W(110) (clean surface), reaction [S]* + Mo(NMe2)4 → NMe2* + [S]Mo(NMe2)3* (Mo(NMe2)4 = tetrakis(dimethylamido)molybdenum) at a full inhibitor layer of butanethiol (bound by BuSH → C4H9* + S* + ½ H2; 2.7 per nm²), less one molecule per cell,, at a gas pressure of 10 Pa, in a 1.48 nm² simulation cell; transition-state theory on rev-vdW-DF2//r²SCAN+rVV10 (remark: not checked against measurements; from a constrained structure, not a true saddle; its electronic state is in doubt; the product can fall back, so it assumes a further step that takes 1 s; the top may be a constrained point on the way into the layer; with estimated vibrations); log10 of the net rate per site in s⁻¹, ignoring competing reactions (150 °C): -8.3; log10 of the net rate per site in s⁻¹, ignoring competing reactions (250 °C): -10.2; log10 of the net rate per site in s⁻¹, ignoring competing reactions (350 °C): -11.4
amorphous SiO2 film surface with an areal OH density of 4.1/nm², reaction Ru(C6H6)(chd) → Ru(C6H6)* + chd (Ru(C6H6)(chd) = (benzene)(1,3-cyclohexadiene)ruthenium) at a full inhibitor layer of (dimethylamino)trimethylsilane (bound by SiMe3(NMe2) + H* → SiC3H9* + C2H7N; 2.8 per nm²), at a gas pressure of 10 Pa, in a 1.45 nm² simulation cell; transition-state theory on HSE06-D3(BJ)//r²SCAN+rVV10 (remark: not checked against measurements; a higher saddle may lie on the way; a spectator ligand has slipped on or left its metal; from a constrained structure, not a true saddle; one patch of a glass that a learned potential made; the constraint may raise the top; the slab has a lower form; the true top may be higher; with estimated vibrations); log10 of the net rate per site in s⁻¹, ignoring competing reactions (150 °C): -48.9; log10 of the net rate per site in s⁻¹, ignoring competing reactions (250 °C): -39.8; log10 of the net rate per site in s⁻¹, ignoring competing reactions (350 °C): -33.6
bare TiN(100), reaction [CH3O]* + Ru(EtCp)2 → EtCp* + [CH3O]Ru(EtCp) (Ru(EtCp)2 = bis(ethylcyclopentadienyl)ruthenium) at a full inhibitor layer of trimethoxy(propyl)silane (bound by Si(nPr)(OMe)3 → SiC5H13O2* + CH3O*; 1.7 per nm²), 1.78 nm² cell, gas at 10 Pa; transition-state theory on r²SCAN+rVV10 (remark: not checked against measurements; from a constrained structure, not a true saddle; its electronic state is in doubt; the final products' energy is unknown; with estimated vibrations); log10 of the net rate per site in s⁻¹, ignoring competing reactions (150 °C): -65.8; log10 of the net rate per site in s⁻¹, ignoring competing reactions (250 °C): -53.4; log10 of the net rate per site in s⁻¹, ignoring competing reactions (350 °C): -45.0
amorphous HfO2 film surface with an areal OH density of 6.7/nm², reaction O-H* + HfCp2Me2 → O-Hf(C5H5)2Me* + CH4 (HfCp2Me2 = bis(cyclopentadienyl)dimethylhafnium) at a full inhibitor layer of aniline (bound by aniline + OH* → C6H6N* + H2O; 4.2 per nm²), less one molecule per cell,, at a gas pressure of 10 Pa, in a 1.19 nm² simulation cell; transition-state theory on optB88-vdW//r²SCAN+rVV10 (remark: not checked against measurements; a surface atom is drawn up, over an unknown barrier; one patch of a glass that a learned potential made; with estimated vibrations); log10 of the net rate per site in s⁻¹, ignoring competing reactions (150 °C): -14.6; log10 of the net rate per site in s⁻¹, ignoring competing reactions (250 °C): -12.3; log10 of the net rate per site in s⁻¹, ignoring competing reactions (350 °C): -10.8
Ru(0001) (clean surface), reaction RuCpEt(CO)2 → C9H9O2Ru* + H* (by C-H scission; RuCpEt(CO)2 = dicarbonyl(cyclopentadienyl)(ethyl)ruthenium) at a full inhibitor layer of acetylacetone (enol) (bound by Hacac → C5H7O2* + ½ H2; 2.5 per nm²), at a gas pressure of 10 Pa, in a 1.57 nm² simulation cell; transition-state theory on optB88-vdW//r²SCAN+rVV10 (remark: not checked against measurements; assumes that the H is carried off; the inhibitors move aside, over an unknown barrier; with estimated vibrations); log10 of the net rate per site in s⁻¹, ignoring competing reactions (150 °C): -5.6; log10 of the net rate per site in s⁻¹, ignoring competing reactions (250 °C): -5.1; log10 of the net rate per site in s⁻¹, ignoring competing reactions (350 °C): -4.7
NH2/NH-terminated amorphous Si3N4 (4.3 NH2/nm², 4.3 NH/nm²), reaction N-H* + MoO2Cl2 → N-MoO2Cl* + HCl at a full inhibitor layer of trichloro(propyl)silane (bound by Si(nPr)Cl3 + H* → SiC3H7Cl2* + HCl; 2.6 per nm²), at a gas pressure of 10 Pa, in a 1.16 nm² simulation cell; transition-state theory on HSE06-D3(BJ)//r²SCAN+rVV10 (remark: not checked against measurements; from a constrained structure, not a true saddle; its edge-sharing tetrahedra may be unusually reactive; one patch of a glass that a learned potential made; the products lie above the transition state; the slab has a lower form; with estimated vibrations); log10 of the net rate per site in s⁻¹, ignoring competing reactions (250 °C): -3.0; log10 of the net rate per site in s⁻¹, ignoring competing reactions (400 °C): -2.4; log10 of the net rate per site in s⁻¹, ignoring competing reactions (550 °C): -2.0
OH-terminated a-MoO3 (4.1 OH/nm²) as a model for molybdenum native oxide, reaction O-[C3H9Si]* + HfCl4 → O-HfCl3* + [C3H9Si]Cl at a full inhibitor layer of (dimethylamino)trimethylsilane (bound by SiMe3(NMe2) + H* → SiC3H9* + C2H7N; 2.7 per nm²), at a gas pressure of 10 Pa, in a 1.46 nm² simulation cell; transition-state theory on ωB97M-V//r²SCAN+rVV10 (remark: not checked against measurements; an unconfirmed saddle; one patch of a glass that a learned potential made; with estimated vibrations); log10 of the net rate per site in s⁻¹, ignoring competing reactions (150 °C): -7.0; log10 of the net rate per site in s⁻¹, ignoring competing reactions (250 °C): -5.7; log10 of the net rate per site in s⁻¹, ignoring competing reactions (350 °C): -4.9
Cu(111) (clean surface), reaction Hf(NMe2)4 → C8H23HfN4* + H* (by C-H scission; Hf(NMe2)4 = tetrakis(dimethylamido)hafnium) at a full inhibitor layer of benzenethiol (bound by PhSH → C6H5S* + ½ H2; 5.4 per nm²), less one molecule per cell,, at a gas pressure of 10 Pa, in a 1.48 nm² simulation cell; transition-state theory on r²SCAN+rVV10 (remark: not checked against measurements; a higher saddle may lie on the way; a product has no bond to the surface, and might desorb; a surface atom is drawn up, over an unknown barrier; an unconfirmed saddle; assumes that the H is carried off; the inhibitors move aside, over an unknown barrier; with estimated vibrations); log10 of the net rate per site in s⁻¹, ignoring competing reactions (150 °C): -31.9; log10 of the net rate per site in s⁻¹, ignoring competing reactions (250 °C): -26.8; log10 of the net rate per site in s⁻¹, ignoring competing reactions (350 °C): -23.4
Mo(110) (clean surface), reaction SiMe2(NMe2)2 → SiMe2(NMe2)* + NMe2* (SiMe2(NMe2)2 = bis(dimethylamino)dimethylsilane), at a gas pressure of 10 Pa, in a 1.12 nm² simulation cell; transition-state theory on rev-vdW-DF2//r²SCAN+rVV10 (remark: this method missed its lab check on sticking probabilities; crowded by its periodic images; the product can fall back, so it assumes a further step that takes 1 s); log10 of the net rate per site in s⁻¹, ignoring competing reactions (150 °C): 4.3; log10 of the net rate per site in s⁻¹, ignoring competing reactions (250 °C): 4.2; log10 of the net rate per site in s⁻¹, ignoring competing reactions (350 °C): 1.3; log10 of the net rate per site in s⁻¹, ignoring competing reactions (450 °C): -1.1
amorphous Al2O3 film surface with an areal OH density of 7.2/nm², reaction C3H7Cl2Si* + H* → C3H8 + Cl2Si* at a full inhibitor layer of trichloro(propyl)silane (bound by Si(nPr)Cl3 + H* → SiC3H7Cl2* + HCl; 2.7 per nm²), in-plane cell area 1.11 nm²; transition-state theory on HSE06-D3(BJ)//r²SCAN+rVV10 (remark: r2SCAN+rVV10 missed its lab check on layers' densities and losses; a lower path may exist; one patch of a glass that a learned potential made; the loss may only thin the layer; the saddle may be that of another motion; the slab has a lower form; with estimated vibrations); log10 of the net rate per site in s⁻¹, ignoring competing reactions (150 °C): -16.4; log10 of the net rate per site in s⁻¹, ignoring competing reactions (250 °C): -10.9; log10 of the net rate per site in s⁻¹, ignoring competing reactions (350 °C): -7.2; log10 of the net rate per site in s⁻¹, ignoring competing reactions (450 °C): -4.5